Simulation summary

r2SCAN ΔSCF on r2SCAN+rVV10 geometries run on (101) surface of α-cristobalite SiO₂ with a single-silanol density of 4.9 nm⁻², surface O atom (bonded to Si, and to Al of the adsorbate; 0.4 Å below the adsorbate-free surface's top heavy atom) beside the adsorbed product of the step O-AlCl2* + H2O → O-AlCl(OH)* + HCl (earlier: AlCl3 monomer binds at O-H and loses Cl as HCl), surface concentration Γ = 0.61 nm⁻² (remark: its lab check passed, but had no case like this; the product may have lower forms) finished: O 1s BE (vs. E_vac of the adsorbate-free surface, one-point calibration to experiment) = 537.09 eV, O 1s relative binding energy (substrate line set to zero) = -0.88 eV, O 1s XPS shift due to initial-state effects, measured from the substrate's own peak = -0.87 eV, final-state relaxation term in BE(O 1s) − BE(substrate O 1s) = -0.01 eV
r2SCAN ΔSCF on r2SCAN+rVV10 geometries run on OH-terminated amorphous InGaZnO₄ (6.9 OH nm⁻²), In atom (in C5H8InO3; bonded to 3 O, and to 2 O of the surface) of the adsorbed product of the step O-In(acac)2* + H2O → O-In(OH)(acac)* + Hacac (earlier: In(acac)3 binds at O-H and loses acac as Hacac), surface concentration Γ = 0.86 nm⁻² (remark: its lab check passed, but had no case like this; one small patch, and a learned potential made the glass; the surface is metastable, as it has a lower form; the product may have lower forms) finished: In 3d5/2 relative binding energy (substrate line set to zero) = 0.66 eV, In 3d5/2 XPS shift due to initial-state effects, measured from the substrate's own peak = 0.19 eV, final-state relaxation term in BE(In 3d5/2) − BE(substrate In 3d5/2) = 0.47 eV